crystal  symmetry  theory  result
PaFeAl  C2/m  r2SCAN meta-GGA  net magnetic moment μ 0.0 μB per atom
Pd₂TiIn  Fm3̄m  r2SCAN meta-GGA  modulus of rigidity (G) 30 GPa; tensile modulus 85 GPa